DFT results

NiPd2Be2 (space group I4/mmm) by PBE => net magnetization 0.00 μ_B/atom
SbO(AsO4) (space group P212121) by r²SCAN+rVV10 => net magnetization 0.00 μ_B/atom
WReFe (space group P3m1) by r2SCAN => net magnetization 0.98 μ_B/atom
SrICl (space group Pnma) by r²SCAN+rVV10 => net magnetization 0.00 μ_B/atom
LiIrAl2 (space group Fm-3m) by r2SCAN => net magnetization 0.00 μ_B/atom
SrSn2Se3 (space group P-3m1) by r²SCAN+rVV10 => net magnetization 0.00 μ_B/atom
cubic BAs (space group F-43m) by HSE06 => net magnetization 0.00 μ_B/atom
Zr3Mo3GeP2 (space group P-62m) by r2SCAN => net magnetization 0.00 μ_B/atom
half-Heusler YNiBi by r²SCAN+rVV10 => net magnetization 0.00 μ_B/atom
HgO (space group C2/c) by rev-vdW-DF2 => net magnetization 0.00 μ_B/atom
Hg2Ge2O5 (space group C2) by HSE06 => net magnetization 0.00 μ_B/atom
Li2CrO3 (space group Fddd) by r²SCAN+U => net magnetization 0.00 μ_B/atom
V2O5 (space group P4/n) by r²SCAN+U+rVV10 => net magnetization 0.00 μ_B/atom
Ni2TiTe2 (space group C2/m) by r²SCAN+rVV10 => net magnetization 0.00 μ_B/atom
Li2NiRu3Si2 (space group P-4m2) by r2SCAN => net magnetization 0.00 μ_B/atom
BiAsO3 (space group Pna21) by PBEsol => net magnetization 0.00 μ_B/atom